Calculated properties

Compound	Symmetry	System	Method	Result
RuPtW<sub>2</sub>	Amm2, orthorhombic	-	PBEsol	density of states within about 0.2 eV of the Fermi level 0.858 states/eV per atom; shear modulus (Hill average) 134.2 GPa; Young's modulus (Hill average) 353.8 GPa; Poisson's ratio (Hill average) 0.318; longitudinal speed of sound in a polycrystal 5.199 km/s; transverse speed of sound in a polycrystal 2.686 km/s
WNbSiC<sub>3</sub>	P3m1, trigonal	(10-10) in-plane biaxial strain of +0.8%	PBEsol	density of states within about 0.2 eV of the Fermi level 0.445 states/eV per atom; energy relative to the unstrained cell 2.143 meV/atom; mean in-plane stress, positive in tension 3.476 GPa
PtPdCa<sub>2</sub>	Fm-3m, cubic	-	r2SCAN	density of states within about 0.2 eV of the Fermi level 0.223 states/eV per atom; Drude plasma energy (mean over directions) 3.527 eV; resistivity times mean free path, ρλ (mean over directions) 28.82 10⁻¹⁶ Ω m²
ZnPtIrTa	I-4m2, tetragonal	-	optB86b-vdW	density of states within about 0.2 eV of the Fermi level 0.281 states/eV per atom; mean Fermi velocity 3.148 10⁵ m/s